Ru(0001) surface under thermal ALD of Ru with RuCl4, O2 and CH3OH supplied in turn (doses: 10 Pa for 2 s then 100 Pa for 10 s then 100 Pa for 10 s, with 5 s purges) was studied in a mean-field microkinetic model on optB88-vdW//rev-vdW-DF2 (worse than guessing on published processes) (remark: this model missed its lab check; no growth of Ru, with solid RuO2 favoured; that may be false, as this functional puts deposition too far uphill), where its net Ru growth per cycle (100 °C) equals 0.00 atoms/nm², its net Ru growth per cycle (200 °C) equals 0.00 atoms/nm², its net Ru growth per cycle (300 °C) equals 0.00 atoms/nm² and its net Ru growth per cycle (400 °C) equals 0.00 atoms/nm².